DFT results

* GaAgSe2O8 (C2/m, #12), (001) biaxial strain, ε_∥ = -3%, ε_⊥ = 0: DFT (PBEsol) (remark: doubtful) static dielectric constant 10.4
* ZnLiPO4 (I-4, #82), +1% axial strain along [100] at fixed cross-section: DFT (PBEsol) static dielectric constant 5.9
* wolframite-type WMgO4 (P2/c, #13), [100]–[010] shear strain: +3.38%: r2SCAN meta-GGA static dielectric constant 13.3; vs measured: unstrained WMgO4 (P2/c): static permittivity = 18 (298 K, eps22 component, 5-500 kHz)
* AuZnKSe2 (Cmme, #67): r2SCAN+D3(BJ) static dielectric constant 12.2
* HgLiCsS2 (I-4m2, #119): DFT (PBEsol) (remark: doubtful) static dielectric constant 13.5
* OsSrCs2O6 (Fm-3m, #225), keeping the Rb2SrOsO6 lattice: r2SCAN meta-GGA static dielectric constant 12.2
* Ga2SeTe2 (Imm2, #44): DFT (PBEsol) (remark: doubtful) static dielectric constant 13.7
* K3HCl2 (P-3m1, #164), uniaxially strained by -0.75% along [11-20]: DFT (PBEsol) static dielectric constant 6.2
* NbNa2RbO4 (I-42m, #121): DFT (PBEsol) static dielectric constant 6.8
* LuRb3Cl6 (R-3, #148): r2SCAN meta-GGA static dielectric constant 5.8
* K4Na2Li2Te3Se (Fmm2): r2SCAN meta-GGA static dielectric constant 9.5
* YLaO2H2 (P-4m2, #115), superlattice, 2/2 stacking: r2SCAN meta-GGA static dielectric constant 16.5